Calculated properties

scalar-relativistic LDA run on isolated neutral Nb–Sn atom pair, lowest electronic state found, classical scattering by the repulsive part of the potential, by centre-of-mass energy (remark: not checked against measurements) finished: momentum-transfer cross section (at 100 eV) = 5.26 Å², momentum-transfer cross section (at 300 eV) = 3.31 Å², momentum-transfer cross section (at 1000 eV) = 1.85 Å², momentum-transfer cross section (at 3000 eV) = 1.00 Å²
scalar-relativistic PBE0 run on an isolated pair of neutral Si and Zr atoms, lowest electronic state found, classical scattering by the repulsive part of the potential, by centre-of-mass energy (remark: not checked against measurements) finished: momentum-transfer cross section (at 100 eV) = 3.85 Å², momentum-transfer cross section (at 300 eV) = 2.27 Å², momentum-transfer cross section (at 1000 eV) = 1.08 Å², momentum-transfer cross section (at 3000 eV) = 0.512 Å²
scalar-relativistic ωB97M-V run on isolated neutral Cs–Lu atom pair, lowest electronic state found, classical scattering by the repulsive part of the potential, by centre-of-mass energy (remark: not checked against measurements) finished: momentum-transfer cross section (at 100 eV) = 6.00 Å², momentum-transfer cross section (at 300 eV) = 3.74 Å², momentum-transfer cross section (at 1000 eV) = 2.09 Å², momentum-transfer cross section (at 3000 eV) = 1.18 Å²
scalar-relativistic Hartree-Fock run on an isolated pair of neutral He and Sc atoms, lowest electronic state found, classical scattering by the repulsive part of the potential, by centre-of-mass energy (remark: not checked against measurements) finished: momentum-transfer cross section (at 100 eV) = 1.30 Å², momentum-transfer cross section (at 300 eV) = 0.584 Å², momentum-transfer cross section (at 1000 eV) = 0.212 Å², momentum-transfer cross section (at 3000 eV) = 0.0649 Å²
scalar-relativistic LDA run on isolated neutral Li–Te atom pair, lowest electronic state found, classical scattering by the repulsive part of the potential, by centre-of-mass energy (remark: not checked against measurements) finished: momentum-transfer cross section (at 100 eV) = 2.24 Å², momentum-transfer cross section (at 300 eV) = 1.19 Å², momentum-transfer cross section (at 1000 eV) = 0.499 Å², momentum-transfer cross section (at 3000 eV) = 0.199 Å²
scalar-relativistic Hartree-Fock run on an isolated pair of neutral F and W atoms, lowest electronic state found, classical scattering by the repulsive part of the potential, by centre-of-mass energy (remark: not checked against measurements) finished: momentum-transfer cross section (at 100 eV) = 2.97 Å², momentum-transfer cross section (at 300 eV) = 1.83 Å², momentum-transfer cross section (at 1000 eV) = 0.973 Å², momentum-transfer cross section (at 3000 eV) = 0.480 Å²
scalar-relativistic r2SCAN run on isolated neutral Si–S atom pair, lowest electronic state found, classical scattering by the repulsive part of the potential, by centre-of-mass energy (remark: not checked against measurements) finished: momentum-transfer cross section (at 100 eV) = 2.99 Å², momentum-transfer cross section (at 300 eV) = 1.59 Å², momentum-transfer cross section (at 1000 eV) = 0.724 Å², momentum-transfer cross section (at 3000 eV) = 0.297 Å²
scalar-relativistic PBE0 run on isolated neutral Rb–In atom pair, lowest electronic state found, classical scattering by the repulsive part of the potential, by centre-of-mass energy (remark: not checked against measurements) finished: momentum-transfer cross section (at 100 eV) = 5.19 Å², momentum-transfer cross section (at 300 eV) = 3.20 Å², momentum-transfer cross section (at 1000 eV) = 1.79 Å², momentum-transfer cross section (at 3000 eV) = 0.936 Å²
scalar-relativistic PBE0 run on isolated neutral Si–Bi atom pair, lowest electronic state found, classical scattering by the repulsive part of the potential, by centre-of-mass energy (remark: not checked against measurements) finished: momentum-transfer cross section (at 100 eV) = 4.36 Å², momentum-transfer cross section (at 300 eV) = 2.66 Å², momentum-transfer cross section (at 1000 eV) = 1.42 Å², momentum-transfer cross section (at 3000 eV) = 0.706 Å²
scalar-relativistic r2SCAN run on an isolated pair of neutral Be and Kr atoms, lowest electronic state found, classical scattering by the repulsive part of the potential, by centre-of-mass energy (remark: not checked against measurements) finished: momentum-transfer cross section (at 100 eV) = 2.37 Å², momentum-transfer cross section (at 300 eV) = 1.17 Å², momentum-transfer cross section (at 1000 eV) = 0.494 Å², momentum-transfer cross section (at 3000 eV) = 0.187 Å²
scalar-relativistic MP2 run on isolated neutral Ne–Si atom pair, lowest electronic state found, classical scattering by the repulsive part of the potential, by centre-of-mass energy (remark: not checked against measurements) finished: momentum-transfer cross section (at 100 eV) = 2.20 Å², momentum-transfer cross section (at 300 eV) = 1.27 Å², momentum-transfer cross section (at 1000 eV) = 0.519 Å², momentum-transfer cross section (at 3000 eV) = 0.207 Å²
scalar-relativistic CCSD(T) run on isolated neutral Cr–Sb atom pair, lowest electronic state found, classical scattering by the repulsive part of the potential, by centre-of-mass energy (remark: not checked against measurements) finished: momentum-transfer cross section (at 100 eV) = 4.63 Å²
scalar-relativistic PBE0 run on an isolated pair of neutral Ga and Mo atoms, lowest electronic state found, classical scattering by the repulsive part of the potential, by centre-of-mass energy (remark: not checked against measurements) finished: momentum-transfer cross section (at 100 eV) = 4.27 Å², momentum-transfer cross section (at 300 eV) = 2.64 Å², momentum-transfer cross section (at 1000 eV) = 1.43 Å², momentum-transfer cross section (at 3000 eV) = 0.777 Å²
scalar-relativistic CCSD(T) run on an isolated pair of neutral Cr and Cu atoms, lowest electronic state found, classical scattering by the repulsive part of the potential, by centre-of-mass energy (remark: not checked against measurements; less sure, as one determinant describes the pair poorly) finished: momentum-transfer cross section (at 100 eV) = 3.26 Å², momentum-transfer cross section (at 300 eV) = 1.97 Å², momentum-transfer cross section (at 1000 eV) = 1.05 Å², momentum-transfer cross section (at 3000 eV) = 0.552 Å²
scalar-relativistic ωB97M-V run on isolated neutral S–Zr atom pair, lowest electronic state found, classical scattering by the repulsive part of the potential, by centre-of-mass energy (remark: not checked against measurements) finished: momentum-transfer cross section (at 100 eV) = 3.96 Å², momentum-transfer cross section (at 300 eV) = 2.39 Å², momentum-transfer cross section (at 1000 eV) = 1.16 Å², momentum-transfer cross section (at 3000 eV) = 0.556 Å²
scalar-relativistic MP2 run on isolated neutral Br–Sr atom pair, lowest electronic state found, classical scattering by the repulsive part of the potential, by centre-of-mass energy (remark: not checked against measurements) finished: momentum-transfer cross section (at 100 eV) = 5.01 Å², momentum-transfer cross section (at 300 eV) = 2.95 Å², momentum-transfer cross section (at 1000 eV) = 1.52 Å², momentum-transfer cross section (at 3000 eV) = 0.800 Å²
scalar-relativistic ωB97M-V run on isolated neutral Y–Te atom pair, lowest electronic state found, classical scattering by the repulsive part of the potential, by centre-of-mass energy (remark: not checked against measurements) finished: momentum-transfer cross section (at 100 eV) = 5.71 Å², momentum-transfer cross section (at 300 eV) = 3.48 Å², momentum-transfer cross section (at 1000 eV) = 1.89 Å², momentum-transfer cross section (at 3000 eV) = 1.00 Å²
scalar-relativistic LDA run on an isolated pair of neutral Sr and Nb atoms, lowest electronic state found, classical scattering by the repulsive part of the potential, by centre-of-mass energy (remark: not checked against measurements) finished: momentum-transfer cross section (at 100 eV) = 4.85 Å², momentum-transfer cross section (at 300 eV) = 3.07 Å², momentum-transfer cross section (at 1000 eV) = 1.65 Å², momentum-transfer cross section (at 3000 eV) = 0.855 Å²
scalar-relativistic LDA run on isolated neutral Pd–Pd atom pair, lowest electronic state found, classical scattering by the repulsive part of the potential, by centre-of-mass energy (remark: not checked against measurements) finished: momentum-transfer cross section (at 100 eV) = 4.86 Å², momentum-transfer cross section (at 300 eV) = 3.16 Å², momentum-transfer cross section (at 1000 eV) = 1.83 Å², momentum-transfer cross section (at 3000 eV) = 1.01 Å²
scalar-relativistic MP2 run on isolated neutral Al–Pt atom pair, lowest electronic state found, classical scattering by the repulsive part of the potential, by centre-of-mass energy (remark: not checked against measurements) finished: momentum-transfer cross section (at 100 eV) = 3.89 Å², momentum-transfer cross section (at 300 eV) = 2.43 Å²
scalar-relativistic MP2 run on isolated neutral Mn–Ag atom pair, lowest electronic state found, classical scattering by the repulsive part of the potential, by centre-of-mass energy (remark: not checked against measurements) finished: momentum-transfer cross section (at 100 eV) = 4.07 Å², momentum-transfer cross section (at 300 eV) = 2.50 Å², momentum-transfer cross section (at 1000 eV) = 1.39 Å², momentum-transfer cross section (at 3000 eV) = 0.745 Å²
scalar-relativistic r2SCAN run on isolated neutral Te–W atom pair, lowest electronic state found, classical scattering by the repulsive part of the potential, by centre-of-mass energy (remark: not checked against measurements) finished: momentum-transfer cross section (at 100 eV) = 5.76 Å², momentum-transfer cross section (at 300 eV) = 3.71 Å², momentum-transfer cross section (at 1000 eV) = 2.11 Å², momentum-transfer cross section (at 3000 eV) = 1.19 Å²
scalar-relativistic ωB97M-V run on an isolated pair of neutral Te atoms, lowest electronic state found, classical scattering by the repulsive part of the potential, by centre-of-mass energy (remark: not checked against measurements) finished: momentum-transfer cross section (at 100 eV) = 5.95 Å², momentum-transfer cross section (at 300 eV) = 3.79 Å², momentum-transfer cross section (at 1000 eV) = 2.15 Å², momentum-transfer cross section (at 3000 eV) = 1.14 Å²
scalar-relativistic Hartree-Fock run on an isolated pair of neutral Na and Pt atoms, lowest electronic state found, classical scattering by the repulsive part of the potential, by centre-of-mass energy (remark: not checked against measurements) finished: momentum-transfer cross section (at 100 eV) = 3.68 Å², momentum-transfer cross section (at 300 eV) = 2.24 Å², momentum-transfer cross section (at 1000 eV) = 1.15 Å², momentum-transfer cross section (at 3000 eV) = 0.575 Å²